Simulation summary

Compound & Case & Method & Remark & Gallium-71 quadrupolar coupling C_Q [MHz] & EFG asymmetry parameter η \\
\hline
a-InGaZnO$_{4}$ at a low density of 5.24 g/cm³ & Ga atom (bonded to 4 O at 1.81 to 1.88 Å), defect-free, quenched sample 4 & r2SCAN & such values missed their lab check; a learned potential made the glass & 14.6 & 0.65 \\